DFT results

crystal; space group; case; functional; remark; result
monoclinic HfO2 (hafnia); C2/m; (001) surface plane, 8.1 Å thick film; DFT-LDA; doubtful: it includes the strain energy of another functional's geometry; surface energy σ 1.7 J/m^2
monoclinic Zr3Co2Ga4(010) surface; C2/m; 8.1 Å thick film; DFT-LDA; -; WF 4.4 eV
Nb3WMo2; Imma; (001) surface, 20.3 Å film; r²SCAN+SOC; -; average DOS within approximately ±0.2 eV of the Fermi level 0.717 states/eV per atom
hexagonal InGa4Bi(11-20) surface; P6/mmm; 11.8 Å thick film; vdW-DF3-opt2; -; theoretical E_gap 0.0 eV
tetragonal IrRh2Pt; P4/mmm; -; HSE06 hybrid DFT; -; average DOS within approximately ±0.4 eV of the Fermi level 0.845 states/eV per atom
orthorhombic Ag2BiInS4; Pmn21; point defect Sn_In, site fraction 1/4; r2SCAN meta-GGA; -; "lattice parameter along the a axis 9.089 Å; b lattice parameter 6.829 Å; c-axis length 6.677 Å; average distance from the impurity site to the 4 nearest atoms 2.525 Å; ΔV_atom/V_atom 0.592 %"
triclinic GaPO2S2; P1; -; optB88-vdW; -; "theoretical maximum bandgap in the neighbourhood of the Fermi energy 2.738 eV; theoretical E_LUMO − E_HOMO 2.738 eV"
cubic RaF2 (radium fluoride); Fm-3m; (110) surface plane, 11.2 Å thick film; HSE06 hybrid DFT; -; VBM depth below vacuum 7.5 eV
tetragonal Ca4CuGa; I422; point defect V_Cu^{×}, 24-atom supercell; r2SCAN meta-GGA; -; average DOS within approximately ±0.4 eV of the Fermi level 0.823 states/eV per atom
rhombohedral LiSr3IrO6; R-3c; point defect Na_Sr, site fraction 1/12; HSE06 hybrid DFT; doubtful: the cells may differ in a second way, such as a distortion that only some of them made, so their differences needn't come from the stated change; "average DOS within approximately ±0.4 eV of the Fermi level 0.061 states/eV per atom; spin polarization near EF -99.50 %"
orthorhombic ScNi2Pt2Zn; Imm2; -; PBEsol+DMFT; -; "largest persistent d-electron local moment in the paramagnet 0.114 μ_B; highest instantaneous on-site magnetic moment of the d electrons 1.007 μ_B; effective mass enhancement 1.399"
orthorhombic Ca2GaSi(110) surface; Amm2; 8.9 Å thick film; r2SCAN meta-GGA; -; WF 3.3 eV
monoclinic ordered MoTa1.5Nb0.5AlC3; Pm; -; r2SCAN meta-GGA; -; mean atomic volume 12 Å3/atom
tetragonal Na2O (sodium oxide); P42/mnm; -; GW (G0W0@r²SCAN); -; theoretical E_gap 2.5 eV
Ge5Si4C; R3m; -; r2SCAN meta-GGA; -; average DOS within approximately ±0.2 eV of the Fermi level 0.049 states/eV per atom
orthorhombic Sr2PtZn; Amm2; -; r2SCAN meta-GGA; -; mean atomic volume 29 Å3/atom